{"formula": "SrNbIr2Al", "sg": "I-4m2", "case": "neutral Ir interstitial, 25-atom cell", "xc": "r²SCAN", "maximum displacement of a host atom from its unrelaxed position [Å]": 0.524}
{"formula": "GaTi3", "sg": "Pm-3n", "case": "point defect H(i)^{×}, 32-atom cell", "xc": "r²SCAN", "maximum displacement of a host atom from its unrelaxed position [Å]": 0.063}
{"formula": "NiMg11Sr", "sg": "P-1", "case": "point defect Ni(i)^{×}, 26-atom cell", "xc": "r²SCAN", "maximum displacement of a host atom from its unrelaxed position [Å]": 1.049}
{"formula": "K2LaO6I", "sg": "Fm-3m", "case": "neutral O vacancy, 40-atom cell", "xc": "r²SCAN", "maximum displacement of a host atom from its unrelaxed position [Å]": 0.198}